When SrPb [Cmcm] (r2SCAN structure, axes c < a < b) is calculated with LAK + Boltzmann transport with a constant relaxation time (remark: the same calculation in r2SCAN missed its lab check on Hall coefficients for a constant mean free path; a component's sign depends on the scattering that is assumed; so anisotropic that a polycrystal's value can lie far from the mean), the low-field Hall coefficient R_0 for H ∥ a at T = 295 K is -16.5 ×10⁻¹⁰ m³/C, the low-field Hall coefficient R_0 for H ∥ b at T = 295 K is 10.4 ×10⁻¹⁰ m³/C, the low-field ordinary R_H (295 K, H ∥ c) is -2.10 ×10⁻¹⁰ m³/C and the ordinary Hall coefficient R_0 in the weak-field limit at 295 K, averaged over directions (negative for electron-like carriers) is -2.74 ×10⁻¹⁰ m³/C. When the reaction MoCl5 → MoCl5* (between the inhibitors) at a full inhibitor layer of 1-hexyne (bound by BuCCH → C6H9* + ½ H2; 5.9 per nm²), less one molecule per cell, on clean Mo(110) surface (1.54 nm² cell) is calculated with optB88-vdW//r2SCAN+rVV10 (remark: not checked against measurements; the adsorbed precursor is ionized, so this holds only at about one per cell; the top may be a constrained point on the way into the layer), the E_a from the adsorbed state is 0.69 eV. When an isolated pair of neutral S and Nb atoms (lowest electronic state found, relative to the separate atoms) is calculated with scalar-relativistic PBE0 (remark: not checked against measurements), the interaction energy at a separation of 0.5 Å is 1225.7 eV, the interaction energy at a separation of 0.6 Å is 701.7 eV, the interaction energy at a separation of 0.7 Å is 434.7 eV, the interaction energy at a separation of 0.8 Å is 278.3 eV, the interaction energy at a separation of 0.9 Å is 178.0 eV and the interaction energy at a separation of 1 Å is 112.7 eV. When the gas-phase reaction Rh(acac)(C4H6) → Rh(C4H6) + acac (C4H6: butadiene, acac: acetylacetonato) is calculated with a collision-limit estimate on CCSD(T)//PBE0-D3(BJ) (remark: not checked against measurements), the log10 of the upper limit to the high-pressure-limit rate constant (s⁻¹) at 200 °C is -27.6, the log10 of the upper limit to the high-pressure-limit rate constant (s⁻¹) at 300 °C is -19.1 and the log10 of the upper limit to the high-pressure-limit rate constant (s⁻¹) at 400 °C is -13.0.